DFT results

protolytic elimination of HCl from GeCl(OH)3 + H2O to form Ge(OH)4 in the gas phase; r²SCAN-D4//ωB97X-D3(BJ); ΔH_rxn at 298 K 25.0 kJ/mol
amorphous In-Ga-Zn-O (In:Ga:Zn = 1:4:1), Ga atom (bonded to 5 O; 3.65 Å from the defect) at an O vacancy with one H 2.0 Å away (charge -1; as H on metal; the missing O was bonded to 1 In and 2 Ga; the metals nearest to the vacant site are Ga at 1.5 Å, In at 1.6 Å, Ga at 2.3 Å, Ga at 3.3 Å and Zn at 3.6 Å); r2SCAN meta-GGA (remark: not checked against measurements; a learned potential made the glass; metals trap two of the electrons, and in HSE06 such forms are almost never as stable as charge +1; without the cell's charged background, about 0.2 eV higher per unit of positive charge; with the core hole its sign may differ); initial-state chemical shift of the Ga 1s binding energy from its mean in the defect-free film 0.60 eV; Ga 1s binding energy shift in the initial-state approximation, relative to the same atom without the defect 0.02 eV
IrCp(CO)2 adsorbed on Ir(211) precovered with 1.6 (Cp) per nm², periodic surface cell of 1.82 square nanometres; rev-vdW-DF2; shortest bond between an Ir atom of the adsorbate and an Ir atom of the surface 2.73 Å; nearest-neighbour C_ads–Ir_surf distance 1.99 Å; longest intra-adsorbate C-C bond length 1.50 Å; r_max(Ir–C), adsorbate-internal bonds 2.19 Å; r_max(C–O), adsorbate-internal bonds 1.19 Å
adsorbate-free anatase TiO2(001), etch step *Ti + *OH + HBr(g) → *Ti-Br + H2O(g) (HBr turning OH into H2O; once the site has reacted with 1 HBr), in-plane supercell area: 1.28 nm2; HSE06-D3(BJ)//r²SCAN+rVV10 (remark: not checked against measurements; a barrierless path may exist; a higher saddle may lie on the way; no saddle was found; the surface is metastable, as it has a lower form); activation energy from the initial state 1.09 eV
outward diffusion of Si at the Al-terminated γ-TiAl(110) surface, indices of the four-atom cell, 1.5 Si atoms/nm², from its most stable site 2.15 to 5 Å deep to that up to 2.15 Å deep; rev-vdW-DF2 (remark: not checked against measurements; a whole plane shifted sideways, so it may depend on the slab's size; metastable, as a structure with a displaced host atom lies over 1 eV lower; the saddle leads to a state with a displaced host atom; not the effective barrier, as the route passes a lower minimum that would trap the atom); saddle-point energy relative to the initial site, ZPE not included 0.09 eV
β-Si3N4(0001) with 6.0 surface NH2 and 6.0 surface NH species per square nanometre, reaction N-SiHCl2* + NH2 → N-SiHCl(NH2)* + Cl (ligand's substitution by a radical; following N-H* + SiHCl3 → N-SiHCl2* + HCl; the grafted Si is bonded to one NH of the surface), 1.50 nm² simulation cell; HSE06-D3(BJ)//r²SCAN+rVV10 (remark: not checked against measurements; a barrierless path may exist; a higher saddle may lie on the way; a lower path may exist; its electronic state is in doubt); backward barrier from the adsorbed products 0.66 eV; energetic span of the reaction path, desorption included (largest rise from any state to a later one) 0.65 eV
monoclinic hafnia (P21/c), lanthanum-for-hafnium substitution adjacent to a carbon-for-oxygen substitution (La_{Hf}–C_{O}), charge +2, spin 1/2, on the O site with 3 Hf at a mean 2.08 Å, about C1 symmetry, nucleus: Hf with 7 O at 2.04 to 2.26 Å and 1 C at 2.47 Å, 2.47 Å from the atom with the most spin; DD-PBE0 on HSE06 geometries (remark: the isotropic part lacks core polarization); isotropic component of the ¹⁷⁷Hf hyperfine tensor -9.61 MHz; axial part (A∥ − A_iso)/2 of the ¹⁷⁷Hf hyperfine tensor 1.73 MHz
pristine (-111) facet of m-ZrO2, surface O atom (bonded to 2 Zr, and to O of the adsorbate; 0.1 Å above the adsorbate-free surface's top heavy atom) beside intact adsorbed O3, 0.75 nm⁻² coverage; r²SCAN on r²SCAN+rVV10 geometries; ground-state q_Bader(O) -0.71 e
amorphous In-Ga-Zn oxide (In:Ga:Zn = 3:2:1), O atom (bonded to 1 In, 1 Ga and 2 Zn; 3.30 Å from the defect) at an O vacancy holding one H (charge -1; as H on metal; the missing O was bonded to 2 In, 1 Ga and 1 Zn; nearest metals Zn at 1.8 Å, Ga at 2.0 Å, In at 2.2 Å, In at 2.6 Å and In at 3.3 Å); HSE06 on r²SCAN geometries (remark: such values missed their lab check; a learned potential made the glass; it may ionize in a larger cell; metals trap two of the electrons, and in HSE06 such forms are almost never as stable as charge +1; includes a lasting rearrangement of the glass); ¹⁷O C_Q 2.27 MHz
low-cristobalite SiO2(101) (single-silanol coverage: 4.9 nm⁻²), band of the Hf-O stretch of OH bonded to Hf (mixed with the antisymmetric Hf-O stretch of O bonded to two Hf; one mode per cell) at the reacting site after the step Hf-O-H* + HfCl4 → Hf-O-HfCl3* + HCl (earlier: HfCl4 binds at O-H and loses Cl as HCl, then H2O replaces the grafted group's Cl with OH, releasing HCl (three times)), slab model with a cell area of 1.6 nm²; r²SCAN+rVV10 (remark: such values missed their lab check in r2SCAN+rVV10; the product may have lower forms; less sure, as it couples to atoms that were held); wave number (harmonic) 643 cm⁻¹; harmonic band position after H → D exchange 626 cm⁻¹
the aqueous cleavage of the Ti-N bond of Ti(OH)3-NHTi(OH)3 (a cluster model of the oxidised surface of a nitride of Ti) by HO2⁻ (keeping its O-O bond), 3 further explicit waters, etchant at 1 mol/L, a path on which the metal first binds the new group; ωB97M-V/SMD//B3LYP-D4 (remark: this method missed its lab check; includes the metal's uptake of water; the metal may hold too few waters; forms with a further bridge, which can be much lower, were left out); ΔE_elec of the reactant complex vs. separated reactants -159.2 kJ/mol; electronic energy ΔE of the first TS (formation of the titanium-oxygen bond) with the isolated reactants as zero -136.2 kJ/mol; ΔEel(INT1, bond intact, new non-aqua ligand on the metal) vs. separated reactants -148.9 kJ/mol; TS2 electronic energy (H transfer, vs. free reactants) -145.9 kJ/mol; electronic energy ΔE of intermediate 2 measured from the isolated reactants, with the bond retained and a new non-aqua ligand on the metal -159.9 kJ/mol; E_elec(TS3, H transfer) − ΣE_elec(isolated reactants) -153.9 kJ/mol
non-crystalline Al2O3 carrying 7.2 OH per nm² of surface, Cl atom (bonded to Mo) of intact adsorbed MoCl5, 0.90 nm⁻² coverage; r²SCAN ΔSCF on r²SCAN+rVV10 geometries (remark: not checked against measurements; one small patch, and a learned potential made the glass; the surface is metastable, as it has a lower form; less sure, as electrons probably drifted into a level that the hole pulls down); Cl 2p3/2 BE shift (reference: Cl attached to H in HCl vapor) -3.04 eV; screening contribution to the Cl 2p3/2 binding energy shift with respect to Cl bound to H in gaseous HCl -3.19 eV
GaN (gallium nitride), nitrogen vacancy adjacent to a boron-for-gallium substitution (V_{N}–B_{Ga}), net spin moment: 0 μB for charge +3, 1 μB for charge +2; HSE06 + one-dimensional multiphonon theory (remark: one charge is never the lowest (negative U); the repulsion is overstated; such values missed their lab check badly, and real capture can be far faster); σp(T = 300 K) for direct multiphonon capture of a hole at a defect of charge +2 5.8e-20 cm²; σp(T = 150 K) for direct multiphonon capture of a hole at a defect of charge +2 3.9e-21 cm²; σp(T = 450 K) for direct multiphonon capture of a hole at a defect of charge +2 1.9e-19 cm²; hole trapping coefficient at room temperature via direct multiphonon emission, trap charge state +2 prior to capture 5.8e-13 cm³/s; thermal activation energy of σp near 300 K, hole capture by the defect in charge state +2 0.08 eV
antipolar orthorhombic (Pbca) HfO2 co-doped with 3.12 cat.% Si and 3.12 cat.% Sn, unstressed, disorder represented by a single Hf30SiSnO64 quasirandom cell; HSE06 on r²SCAN+rVV10 geometries (remark: not checked against measurements); ΔE vs. Pca2_1 5.0 meV per formula unit
zinc blende SiGe, hydrogen interstitial adjacent to a tin-for-germanium substitution (H_{i}–Sn_{Ge}), an ordered alloy, charge 0, spin 1/2, about C3v symmetry, nucleus: Sn with 4 Si at 2.55 to 2.85 Å, part of the defect and with the most spin; DD-PBE0 on HSE06 geometries (remark: this charge is never the stable one; sensitive to the k-mesh); net spin within the atom's Voronoi cell 0.189 electrons
Fd-3m Si_(1−x)Ti_x with x = 1.56% (7.7×10²⁰ substitutional Ti atoms per cm³), without spin-orbit coupling, periodic arrangement of neutral dopant atoms, undoped bulk r2SCAN cell dimensions; LAK on r²SCAN geometries (remark: not checked against measurements); host-core-aligned shift of the valence band maximum (VBM) with doping -0.091 eV; remaining spectral weight at the top of the valence band 91 %; percentage contribution of titanium to the valence band maximum (VBM) 13 %; doping-induced conduction band edge shift (aligned at the host cores) -0.157 eV; band-unfolding weight of the CBM state 53 %; proportion of the CBM wavefunction residing on Ti 56 %
AlN (aluminum nitride), nitrogen interstitial (N_{i}), net spin moment: 1 μB for charge -2, 0 μB for charge -3; r2SCAN meta-GGA (remark: one charge is never the lowest (negative U); this method missed its lab check); charge-state transition level (-2/-3) referenced to the VBM 3.71 eV; charge-state transition level (-2/-3) under the CBM 1.20 eV
Al2O3 on GaN(0001), Al atom (bonded to 1 H at 1.61 Å and 3 O at 1.71 to 1.80 Å; bonded to the added H; 4.3 Å into the amorphous Al2O3 from the interface at the Ga face (0001) of GaN) at interstitial H (charge -1; 3.3 Å into the amorphous Al2O3 from the interface at the Ga face (0001) of GaN) in a stack; r²SCAN ΔSCF on HSE06 geometries (remark: atoms' shifts narrowly missed their lab check; one small model of the interface; the glass has partly ordered; includes a wider rearrangement of the stack; the frozen core made Al's shifts 12% off in test molecules); Al 2p binding energy shift with respect to the same atom without the defect -0.56 eV
breaking of the Si–O bond of Si(CH3)2–O by HF in aqueous solution, in the Si(CH3)2O(SiH2O)3 ring representing a low-k organosilicate, 3 additional explicit water molecules, 1 M etchant, associative mechanism; ωB97M-V/C-PCM//B3LYP-D4 (remark: this method missed its lab check; in ωB97M-V/SMD it lies below a neighboring minimum, so is no barrier from that side); ΔG_TS1 vs. isolated reactants (Si–F bond making plus 2 H transfers, T = 25 °C) 105.5 kJ/mol; ΔG(TS2, Si–O cleavage + 2 H transfers) vs. separated reactants at 25 °C 101.0 kJ/mol
the gas-phase ligand exchange TaH3Cp2 + AlH3 → TaH4Cp + AlH2Cp; transition-state theory with Eckart tunneling on ωB97M-V//ωB97X-D3(BJ) (remark: not checked against measurements; in ωB97M-V at 300 °C it's limited by the products' separation, so only an upper bound; part of the path wasn't followed, so the barrier may be higher); base-10 logarithm of the high-pressure-limit probability of reaction per collision at 100 °C -22.1; base-10 logarithm of the high-pressure-limit probability of reaction per collision at 200 °C -16.7; base-10 logarithm of the high-pressure-limit probability of reaction per collision at 300 °C -13.2; base-10 logarithm of the high-pressure-limit probability of reaction per collision at 400 °C -10.7
subsurface S interstitial at the Si-terminated NiSi2(111) surface, most stable subsurface site within 2.58 Å of the surface, 2.0 S per nm²; r²SCAN+rVV10 on rescaled rev-vdW-DF2 geometries (remark: the same calculation in rev-vdW-DF2 missed its lab check on pure metals; a host atom moved far off its site; metastable, as a structure with a displaced host atom lies lower); E_abs (S reference: H2S(g) − H2(g), exothermic if < 0) 3.50 eV; ΔE vs. S(ads) 4.46 eV
bare Si(111), with adatoms and rest atoms (2×2), recoil ejection of Si from the surface, kick along the outward normal to the Si atom, which has 4 Si-Si bonds to the surface and is outermost, 1.54 nm² cell at 0 K; r²SCAN molecular dynamics (remark: this method missed its lab check on differences between elements' cohesive energies; from the kinematics of one elastic head-on hit from behind, so not a sputtering threshold); minimum He ion energy needed to transfer the threshold recoil energy 15.4 eV; minimum Ne ion energy needed to transfer the threshold recoil energy 6.90 eV; minimum Ar ion energy needed to transfer the threshold recoil energy 6.93 eV; minimum Kr ion energy needed to transfer the threshold recoil energy 8.93 eV; minimum Xe ion energy needed to transfer the threshold recoil energy 11.6 eV; min. e-beam energy for threshold recoil 79.8 keV
Al-substituted ZnSe (F-43m, Zn-site dopant fraction 6.25%, dopant concentration 1.4×10²¹ cm⁻³), without spin-orbit coupling, periodic arrangement of neutral dopant atoms, undoped bulk r2SCAN cell dimensions; r2SCAN meta-GGA (remark: not checked against measurements); band velocity at the Fermi surface normalized to the undoped band's (corrected for the dopant array's band folding) 0.99; Bloch character of the unfolded band at the Fermi energy 97 %; Al contribution to the band at the Fermi level 5.1 %; Fermi-surface band character from the original atom on the dopant site, before substitution 3.6 %
amorphous In-Ga-Zn-O (In:Ga:Zn = 2:1:2), Zn atom (bonded to 4 O at 1.93 to 2.04 Å), quenched, defect-free, sample ID 6; LAK on r²SCAN geometries (remark: such values missed their lab check; a learned potential made the glass); C_Q(⁶⁷Zn) 21.4 MHz
amorphous In-Ga oxide (In:Ga = 2:1), In atom (bonded to 5 O; 3.60 Å from the defect) at interstitial H (charge -1; as a hydroxyl; nearest metals In at 2.6 Å, In at 2.8 Å, In at 2.8 Å, In at 2.8 Å and Ga at 2.8 Å); r2SCAN meta-GGA (remark: not checked against measurements; a learned potential made the glass; metals trap two of the electrons, and in HSE06 such forms are almost never as stable as charge +1; includes a lasting rearrangement of the glass; without the cell's charged background, about 0.2 eV higher per unit of positive charge; with the core hole its sign may differ); initial-state chemical shift of the In 1s binding energy from its mean in the defect-free film 0.51 eV; In 1s binding energy shift in the initial-state approximation, relative to the same atom without the defect 0.15 eV
gaseous Fe(C8H13O3)3 (C8H13O3 has SMILES CC([O-])=CC(=O)OC(C)(C)C), of the crystal in space group P21/c, Z = 4 (primitive cell); rev-vdW-DF2; magnitude of the molecular dipole 3.37 D; mean Fe–O bond distance 2.024 Å
nitrogen vacancy with an added sulfur atom near the interface of SiO2 deposited on the polar faces of GaN, at a depth of 1.3 Å in GaN, measured from interface 1 between its Ga face (0001) and SiO2; r2SCAN meta-GGA (remark: one site in one model; the defect moves or rebonds away from this site; includes a wider rearrangement of the stack; a lower state of another sort isn't counted; its rebonding leaves an atom further out short of a bond; not checked against measurements); passivation reaction energy (negative if exothermic) exchanging atoms with orthorhombic S8 (Fermi level at mid-gap of GaN) -2.12 eV; passivation reaction energy (negative if exothermic) from H2S, releasing H2 (Fermi level at mid-gap of GaN) -1.84 eV
aqueous conversion of [Cd(C3H4N2)2(H2O)4]²⁺ (octahedral, singlet, ligand bound by 2 ring N, protonated at ring N ×2) to [Cd(C3H4N2)2(H2O)3]²⁺ (trigonal bipyramidal, singlet, ligand bound by 2 ring N, protonated at ring N ×2), balanced by liquid water; ligand, in any protonation state: imidazole; PBE0-D3(BJ)/SMD//B3LYP-D4 with no outer waters (remark: not checked against measurements); standard-state Gibbs free energy change (25 °C) 2.4 kJ/mol
CH3I on a C54 TiSi2(131) surface terminated by both Si and Ti atoms (indexed with a < b < c); rev-vdW-DF2 (remark: this method missed its lab check); adsorption energy ΔE_ads (exothermic negative) -1.09 eV; ΔEf (vs. CH4(g), HI(g), H2(g)) -0.43 eV
unterminated amorphous InGaZnO4, one impact of a neutral 15 eV Ar atom, normal incidence (θ = 0°), target point 0.1 Å from the highest In atom, passing 1.69 Å from O at top level and 0.10 Å from In 1.2 Å beneath the top, slab held at 0 K; r²SCAN molecular dynamics (remark: one trajectory, not a mean; a learned potential made the glass); peak recoil kinetic energy of any single Zn atom in the slab 0.26 eV
inward hydrogen diffusion at NiAl(100) (Al-terminated), 1.5 H nm⁻², initial state: lowest-energy site ≤ 2.15 Å deep, final state: lowest-energy site 2.15–4.3 Å deep; r²SCAN+rVV10 on rescaled rev-vdW-DF2 geometries (remark: not checked against measurements); overall activation barrier Ea (not ZPE-corrected) 0.50 eV
β-Ga2O3 (C2/m), Be on Ga's site next to S on O's site, charge 0, spin 1/2, on the Ga site with 4 O at a mean 1.84 Å and the O site with 3 Ga at a mean 1.91 Å, about Cs symmetry, nucleus: O with 4 Ga at 1.87 to 2.09 Å, 2.99 Å from the atom with the most spin, mean of 2 alike; HSE06 hybrid DFT (remark: this charge is never the stable one); ¹⁷O hyperfine coupling (Axx + Ayy + Azz)/3 -3.03 MHz; ¹⁷O anisotropic hfi parameter (A∥ − a)/2 -2.99 MHz; ¹⁷O quadrupolar coupling constant CQ -2.60 MHz; electric field gradient asymmetry parameter 0.16; net spin within the atom's Voronoi cell 0.017 electrons; net p-electron spin within the atom's projector augmented-wave sphere 0.013 electrons